| crystal | space group | case | method | result |
|---|---|---|---|---|
| CsKF2 | P4/mmm, tetragonal | neutral F vacancy (next to 4 Cs and 2 K), 32-atom supercell, elemental reference states | GGA-PBEsol | defect formation enthalpy ΔHf 5.98 eV |
| RuIr (11-20) surface | R-3m, rhombohedral | film thickness 4.1 Å | GGA-PBE | specific surface energy 2.82 J/m2 |